1. hexagonal CdH<sub>2</sub>O<sub>2</sub>, neutral O vacancy (V<sub>O</sub>), 30-atom cell, μ<sub>i</sub> = μ<sub>i</sub>(pure element): SevenNet-0 (machine-learned potential) (remark: doubtful: it includes the strain energy of another functional's geometry) energy of formation 3.59 eV
2. MgHfOs2C4 (P4mm), neutral Hf-on-Mg antisite, 32-atom cell, from the pure elements: PET-OMAD-S (machine-learned potential) energy of formation -2.77 eV
3. Ge2 N8 Si1 Sn3 (No. 6), neutral Sn vacancy (V<sub>Sn</sub>) (site 1 of 3), 28-atom cell, μ<sub>i</sub> = μ<sub>i</sub>(pure element): PBE energy of formation 7.51 eV
4. Al3 Hf1 (No. 12), neutral Hf vacancy (V<sub>Hf</sub>), Al-rich case, periodic cell with 32 atoms: PBE (remark: doubtful: it includes the strain energy of another functional's geometry) energy of formation 0.44 eV
5. In4P3As (I-42m), neutral As vacancy, 32-atom cell, from the pure elements: r2SCAN energy of formation 3.06 eV
6. Zr3TiN4 (Pm-3m), neutral Ti vacancy, 32-atom cell, from the pure elements: optB88-vdW (remark: doubtful: it includes the strain energy of another functional's geometry) energy of formation 2.22 eV
7. Mn1 Se1 (No. 166), neutral Se self-interstitial (Se<sub>i</sub>), Se-rich case, periodic cell with 28 atoms: PET-OMat-S (machine-learned potential) energy of formation 1.93 eV
8. hcp Re, neutral Re vacancy (V<sub>Re</sub>), 48-atom cell, μ<sub>i</sub> = μ<sub>i</sub>(pure element): PBEsol energy of formation 3.66 eV
9. As1 B12 P1 (No. 160), neutral B antisite on the P site (B<sub>P</sub>), 56-atom cell, μ<sub>i</sub> = μ<sub>i</sub>(pure element): r2SCAN+D3(BJ) (remark: doubtful: it includes the strain energy of another functional's geometry) energy of formation 4.71 eV
10. Sc2 Se1 Te2, neutral Se vacancy (V<sub>Se</sub>) in a sheet, 35-atom cell, μ<sub>i</sub> = μ<sub>i</sub>(pure element): PBE (remark: doubtful: it includes the strain energy of another functional's geometry) energy of formation 3.73 eV
11. ferroelectric LiNbO3 (R3c), neutral Li vacancy, 40-atom cell, from the pure elements: r2SCAN energy of formation 5.68 eV
12. Al1 C1 Nb1 Ti1 (No. 164), neutral C antisite on the Al site (C<sub>Al</sub>), 32-atom cell, μ<sub>i</sub> = μ<sub>i</sub>(pure element): SevenNet-0 (machine-learned potential) energy of formation 2.80 eV